Cs2TlCeF6 (Fm-3m) by r²SCAN+U → mean atomic volume 24.1 Å3/atom
Yb2MgRuO6 (R-3) by DFT (r2SCAN) → mean atomic volume 11.5 Å3/atom
Sc5Co2IrIn2 (P4/mbm) by DFT (r2SCAN) → mean atomic volume 18.8 Å3/atom
BaIr2B2 (I4/mmm) by DFT (r2SCAN) → mean atomic volume 17.8 Å3/atom
Ca3RhGa3 (C2/m) by DFT (r2SCAN) → mean atomic volume 23.4 Å3/atom
AuSb (Cmcm) by r²SCAN+rVV10 → mean atomic volume 23.7 Å3/atom
RaGe6N8 (Imm2) by DFT (r2SCAN) → mean atomic volume 14.0 Å3/atom
FeAl2TeO8 (Cmmm) by r²SCAN+U → mean atomic volume 9.5 Å3/atom
La6Co2Al (Immm) by DFT (r2SCAN) → mean atomic volume 28.3 Å3/atom
ZrNi2Ge3 (I4/mmm) by DFT (r2SCAN) → mean atomic volume 15.3 Å3/atom
Ag2ZrAl (Fm-3m) by DFT (r2SCAN) → mean atomic volume 18.0 Å3/atom
ThFe4P2 (Pnnm) by DFT (r2SCAN) → mean atomic volume 14.5 Å3/atom